First-principles data

TaNbCN [R3m, no. 160], (11-20)-oriented surface, 9.5 Å thick film
functional: optB88-vdW
electron work function: 4.24 eV

ZrSnS3Se [P3m1, no. 156], antimony substituting for tin, 1 in every 4 substituted
functional: PBE+D3(BJ)
energy of substitution: 0.95 eV

NbOI2 [C2, no. 5], 2D sheet, number of layers: 2
functional: PBE+D3(BJ)
conduction band minimum below the vacuum level: 4.42 eV

TaWC2 [Pmm2, no. 25], neutral tungsten-on-tantalum antisite, supercell of 32 atoms
functional: PBEsol
density of states within about 0.4 eV of the Fermi energy: 0.533 states/eV per atom

Al2In2P2AsSb [Pm, no. 6]
functional: PET-OMat-S+D3(BJ) (machine-learned potential)
speed of sound (longitudinal, polycrystalline): 4.824 km/s
isotropic aggregate V_S: 2.621 km/s
Debye temperature Θ_D from the average sound velocity: 295.7 K

Ga [Cmce, no. 64], (001)-oriented surface, 11.6 Å thick film
functional: rSCAN
electron work function: 4.27 eV
observed: Ga (Cmce): work function = 4.12 eV (photoelectric)

BeGeAs2 [R3m, no. 160], (11-20)-oriented surface, 5.8 Å thick film
functional: PBEsol
remark: doubtful
density of states within about 0.2 eV of the Fermi energy: 0.259 states/eV per atom

HInO2 [Pmn21], (100) surface, 8.2 Å film
functional: PBE
ionization potential (IP): 6.19 eV

Ge2PBr [Pmn21], sheet, 2 layers
functional: PBE
ionization potential (IP): 5.34 eV

Cd2HgSTe2 [Imm2]
functional: PBEsol
formation energy: -0.33 eV per atom

TiTaC2 [P4/mmm, no. 123], (110)-oriented surface, 4.4 Å thick film
functional: PET-MAD-S 1.6 (machine-learned potential)
surface energy: 2.00 J m⁻²

trigonal Se [P3221]
functional: RPBE+D3(BJ)
computed widest band gap in the vicinity of the Fermi level: 0.460 eV
computed HOMO-LUMO energy gap ΔE_HL: 0.460 eV
observed: band gap = 1.8 eV (grey (trigonal))

ScAlCl6 [R-3, no. 148], germanium substituting for aluminum, 1 in every 4 substituted
functional: PBE
energy of substitution: 3.28 eV

HfTaNbC3 [Imm2], (010) surface, 4.5 Å film
functional: rev-vdW-DF2
remark: doubtful: it includes the strain energy of another functional's geometry
surface energy: 2.16 J m⁻²

PdNiGe [P4/nmm, no. 129], neutral nickel vacancy, 24-site supercell, all Δμ = 0 relative to the elemental phases
functional: PET-OMat-S (machine-learned potential)
formation energy: 0.97 eV

Sc2TaNbO8 [C222, no. 21]
functional: PBEsol
compression modulus: 174 GPa

WTiO4 [Imm2, no. 44], (100)-oriented surface, 4.0 Å thick film
functional: PET-OMat-S (machine-learned potential)
surface energy: 0.42 J m⁻²

zinc-blende SiGe, (110)-oriented surface, H-capped slab of thickness 7.9 Å
functional: HSE06
computed direct gap E_g,dir: 1.917 eV

InGa2Al2Sb5 [R3m, no. 160], (11-20)-oriented surface, 8.8 Å thick film
functional: LDA
remark: doubtful: it includes the strain energy of another functional's geometry
surface energy: 0.61 J m⁻²

Hf2SSeTe2 [P3m1, no. 156], neutral sulfur vacancy, 24-site supercell, all Δμ = 0 relative to the elemental phases
functional: rev-vdW-DF2
formation energy: 4.59 eV

ScIn2Ga3Al6P12 [P1, no. 1]
functional: GFN1-xTB (tight binding)
compression modulus: 72 GPa

wurtzite CdTe [P63mc], Al substituting for Cd, 12.5% Al
functional: PBEsol
a-axis length: 4.620 angstrom
cell length c: 7.412 angstrom
average nearest-neighbor distance at the 4-coordinate dopant site: 2.713 angstrom
ΔV_atom/V_atom: -0.086 %

Pt2Si3C3Sn2 [P3m1], neutral C vacancy (next to 1 Si), 40-atom cell
functional: PBEsol
largest host-atom relaxation distance: 0.117 angstrom

HfSSe [P3m1, no. 156], 2D sheet, 1L
functional: HSE06@PBE
conduction band minimum below the vacuum level: 4.61 eV